Computed values

Al<sub>8</sub>CaFe<sub>2</sub>Si<sub>2</sub> (Cmcm, No. 63) / r²SCAN / modulus of elasticity in shear: 85 GPa / E: 205 GPa
BaPt<sub>5</sub>Si (P4/mmm, No. 123) / r²SCAN / modulus of elasticity in shear: 35 GPa / E: 98 GPa